First-principles data

With PET-OMAD-S (machine-learned potential), we obtain for Mg6La2Ge3 (P-62m) (remark: without LO-TO splitting) a highest-frequency Γ mode without LO–TO splitting of 295 cm⁻¹.

Calculations on FeBi2HfO6 (P21/c, no. 14) with PBEsol (remark: without LO-TO splitting) yield a highest-frequency Γ mode without LO–TO splitting of 631 cm⁻¹.

Calculations on Zr2TaGe6 (C222) with PET-MAD-S 1.6 (machine-learned potential) (remark: without LO-TO splitting) yield a highest-frequency Γ mode without LO–TO splitting of 254 cm⁻¹.

With PBEsol, we obtain for V2Pd (P4/nmm, no. 129) (remark: without LO-TO splitting) a highest-frequency Γ mode without LO–TO splitting of 331 cm⁻¹.

With PBEsol, we obtain for Fe5AlSi4 (P4/mmm, no. 123) (remark: without LO-TO splitting) a highest-frequency Γ mode without LO–TO splitting of 484 cm⁻¹.

Calculations on Au3Sn2Sb2 (C2/m, no. 12) with SevenNet-0 (machine-learned potential) (remark: without LO-TO splitting) yield a highest-frequency Γ mode without LO–TO splitting of 131 cm⁻¹.

With PBEsol, we obtain for Co2PdNi5 (R3m, no. 160) (remark: without LO-TO splitting) a highest-frequency Γ mode without LO–TO splitting of 305 cm⁻¹.

With PBEsol, we obtain for AgSbS (Pnma, no. 62) (remark: without LO-TO splitting) a highest-frequency Γ mode without LO–TO splitting of 339 cm⁻¹.